P diffusion along the coincidence interface between Mo (110) and the Ti-terminated (111) face of TiN, matched at 14:13 surface cells, rotated by 0.8°, TiN strained by 0.2% and -2.7% by RPBE (remark: the same calculation in r2SCAN missed its lab check; an idealized interface) => migration barrier of the pair of substitutional P and a vacancy on Mo sites (along [-111]) 1.26 eV, migration barrier of the pair of substitutional P and a vacancy on Mo sites (along [1-12]) 1.26 eV, migration barrier of the P interstitial or interstitialcy (along [-111]) 2.49 eV, migration barrier of the P interstitial or interstitialcy (along [1-12]) 2.49 eV